Computed values

When the fluorite-type platinum dialuminide (1 1 1) surface (thickness t = 17.0 Å) is calculated with PET-OMat-S (machine-learned potential), the surface formation energy is 1.1 J m⁻². When the hexagonal Ba2Ag2PBi (11-20) surface in P-6m2 (thickness t = 4.7 Å) is calculated with DFT (PBEsol), the surface formation energy is 0.6 J m⁻². We ran DFT (PBEsol) on the tetragonal Zr2HfN3 (1 1 0) surface in I4/mmm (thickness t = 6.8 Å) and found that its surface formation energy is 1.6 J m⁻². When the orthorhombic Hf2MgO5 (0 0 1) surface in Cmcm (thickness t = 10.5 Å) is calculated with DFT (PBE), the surface formation energy is 1.6 J m⁻². We ran PET-OMat-S (machine-learned potential) on the tetragonal Pd2CaAs2 (1 0 0) surface in I4/mmm (thickness t = 8.7 Å) and found that its surface formation energy is 0.7 J m⁻². When the β-elemental tin (1 0 0) surface (thickness t = 11.6 Å) is calculated with DFT-LDA, the surface formation energy is 0.6 J m⁻². As measured, Sn (I41/amd) has a mean surface energy of 0.673 J/m² (at melting point, in vacuum, zero creep). When the tetragonal NiTiSi4 (1 0 1) surface in P4/mmm (thickness t = 9.5 Å) is calculated with r2SCAN meta-GGA, the surface formation energy is 1.5 J m⁻². We ran DFT (PBE) on the CsCl-type CuSc (1 1 0) surface (thickness t = 13.8 Å) and found that its surface formation energy is 1.3 J m⁻². We ran r2SCAN meta-GGA on the orthorhombic Cu2Ni (1 1 0) surface in Immm (thickness t = 10.2 Å) (remark: doubtful: it includes the strain energy of another functional's geometry) and found that its surface formation energy is 1.8 J m⁻². We ran PW91 on the monoclinic Pb2P2S7 (0 0 1) surface in C2 (thickness t = 21.8 Å) (remark: doubtful: it includes the strain energy of another functional's geometry) and found that its surface formation energy is 0.1 J m⁻². When the (010) surface of CaZn3O4 in Amm2 (7.8 Å film) is calculated with PET-OMAD-S (machine-learned potential) (remark: doubtful: the cell's symmetry or starting geometry may have kept it from a lower structure), the surface formation energy is 2.4 J m⁻². When the (10-10) surface of alpha-NiS in P63/mmc (11.8 Å film) is calculated with DFT (PBE) (remark: doubtful: it includes the strain energy of another functional's geometry), the surface formation energy is 0.4 J m⁻². When the trigonal InGa2Sb2Bi (11-20) surface in P3m1 (thickness t = 4.5 Å) is calculated with DFT (PBE) (remark: doubtful: it includes the strain energy of another functional's geometry), the surface formation energy is 0.3 J m⁻². When the rhombohedral ordered Sn0.2Ge0.8S0.2Te0.8 (11-20) surface in R3m (thickness t = 4.2 Å) is calculated with r2SCAN meta-GGA (remark: doubtful: it includes the strain energy of another functional's geometry), the surface formation energy is 0.2 J m⁻². When the zinc-blende indium monoantimonide (1 1 0) surface (thickness t = 11.7 Å) is calculated with SevenNet-l3i5 (machine-learned potential), the surface formation energy is 0.3 J m⁻². We ran SevenNet-0 (machine-learned potential) on the monoclinic Ti2FeS4 (0 0 1) surface in C2/m (thickness t = 5.1 Å) and found that its surface formation energy is 1.3 J m⁻². When the (11-20) surface of CaMn2P2 in P-3m1 (7.5 Å film) is calculated with DFT (PBE) (remark: doubtful: it includes the strain energy of another functional's geometry), the surface formation energy is 1.3 J m⁻². We ran MS2 on the tetragonal TeSe (0 0 1) surface in P4/mmm (thickness t = 9.4 Å) (remark: doubtful: it includes the strain energy of another functional's geometry) and found that its surface formation energy is 0.1 J m⁻². We ran DFT (PBE) on the (010) surface of SiO2 in Cc (4.4 Å film) and found that its surface formation energy is 0.5 J m⁻². Measurements on SiO2 (amorphous) find a mean surface energy of 0.26 J/m² (siloxane (Si-O-Si) surface). We ran DFT (PBEsol) on the (110) surface of Ta2GaAl in Pmmm (4.6 Å film) and found that its surface formation energy is 1.9 J m⁻². When the (10-10) surface of InGaAl2O6 in P-3m1 (11.0 Å film) is calculated with DFT (PBE) (remark: doubtful: it includes the strain energy of another functional's geometry), the surface formation energy is 0.9 J m⁻². We ran PBE+D3(BJ) on the orthorhombic Al2GaAsSb2 (1 0 0) surface in Imm2 (thickness t = 8.5 Å) (remark: doubtful: it includes the strain energy of another functional's geometry) and found that its surface formation energy is 0.7 J m⁻². When the (010) surface of LaAu in Cmcm (17.0 Å film) is calculated with PET-OMAD-S (machine-learned potential), the surface formation energy is 0.6 J m⁻². We ran r2SCAN meta-GGA on the (010) surface of rammelsbergite (NiAs2) in Pnnm (5.8 Å film) (remark: doubtful: it includes the strain energy of another functional's geometry) and found that its surface formation energy is 1.1 J m⁻². We ran DFT-LDA on the alpha-PbO2-type titanium(IV) oxide (0 1 0) surface (thickness t = 5.4 Å) and found that its surface formation energy is 1.2 J m⁻². In the lab, TiO2 (rutile, P42/mnm) shows a mean surface energy of 2.2 J/m² (surface enthalpy). We ran SevenNet-l3i5 (machine-learned potential) on the tetragonal Cu2Ca3O4Cl2 (1 0 1) surface in I4/mmm (thickness t = 11.4 Å) and found that its surface formation energy is 0.7 J m⁻². We ran r2SCAN+D3(BJ) on the tetragonal zirconium trialuminide (1 0 0) surface (thickness t = 10.0 Å) and found that its surface formation energy is 2.1 J m⁻². When the tetragonal Fe2LaSi2 (1 0 0) surface in I4/mmm (thickness t = 6.1 Å) is calculated with SevenNet-0 (machine-learned potential), the surface formation energy is 1.5 J m⁻². When the monoclinic manganese(II) pyrovanadate (1 1 0) surface in C2/m (thickness t = 15.0 Å) is calculated with DFT (PBEsol), the surface formation energy is 0.6 J m⁻². When the (110) surface of chalcopyrite CuAlS2 in I-42d (9.4 Å film) is calculated with DFT (PBE), the surface formation energy is 0.5 J m⁻². When the rhombohedral ordered Mg0.5Zn0.5O (11-20) surface in R-3m (thickness t = 4.5 Å) is calculated with PBE+D3 (remark: doubtful: it includes the strain energy of another functional's geometry), the surface formation energy is 2.4 J m⁻². When the hexagonal PtMg2Si (10-10) surface in P6_3/mmc (thickness t = 3.7 Å) is calculated with PET-OMat-S (machine-learned potential), the surface formation energy is 1.2 J m⁻².